Computed values

## BiSb2GaTe6 [P1], Se incorporated on the Te sublattice (site 2 of 6), 1-in-18 replacement
HSE06 results
remark: doubtful: it includes the strain energy of another functional's geometry
substitution energy: -0.93 eV

## marrite (PbAgAsS3)
HSE06 results
shortest distance between two atoms: 2.252 Å